Calculations on tetragonal Mo3W2Ta (P4/mmm) with LDA (VWN) yield a density of states within about 0.4 eV of the Fermi level of 0.512 states/eV per atom.
Calculations on monoclinic V5Ti (C2/m) with r²SCAN yield a lattice constant a of 9.132 Å, a lattice constant b of 4.199 Å, a lattice constant c of 5.333 Å, a density of 6.041 g/cm³, a mean distance to the nearest neighbour of 2.555 Å and a β of the conventional cell of 125.6 °.
Calculations on tellurium on the arsenic site (TeAs) (site 1 of 2) in monoclinic B4PAs2Sb (Cm) (1/12 substitution) with PBEsol yield a calculated widest gap near the Fermi level of 0.648 eV and a calculated gap between filled and empty levels of 0.000 eV.
Calculations on a (110)-oriented slab of PtZr2Mg (thickness ≈ 12 Å, In substituted for the outermost Mg) with PBEsol yield a mean distance to the nearest neighbour of 2.824 Å, a height between the outermost atoms of 9.585 Å and a distance from a replaced site to the nearest atom of the rest of the film of 2.867 Å.